First-principles data

crystal, space group, functional, result
Nb₂Mn₄Ga₃C₃, C2/c, r2SCAN meta-GGA, formation energy -0.3 eV per atom
C6H8N2O, P21/c, r2SCAN+rVV10, formation energy -0.2 eV per atom
KLiPbCl₄, P2₁/m, r2SCAN+rVV10, mean Bader charge (K) 0.87 e; mean Bader charge (Li) 0.89 e; mean Bader charge (Pb) 1.34 e; mean Bader charge (Cl) -0.78 e
Y₁₂InAl₇, I4/mcm, r2SCAN meta-GGA, shear modulus 40.7 GPa; Young's modulus 99.2 GPa; Poisson ratio 0.22; density 4.24 g/cm³; hydrostatic bulk modulus 58.9 GPa; universal anisotropy index 0.10
Sr₂Au₂Ge, C2/m, r2SCAN meta-GGA, states at Fermi level with spin-orbit coupling 0.43 per eV per atom
Li₂GeF₆, P321, r2SCAN meta-GGA, computed band gap 7.5 eV
Pd₇Pt₅, Cm, r2SCAN meta-GGA, net magnetic moment 0.4 μB per atom
Y(OH)Se, P2₁/m, r2SCAN meta-GGA, mean Bader charge (Y) 2.13 e; mean Bader charge (O) -1.37 e; mean Bader charge (H) 0.59 e; mean Bader charge (Se) -1.35 e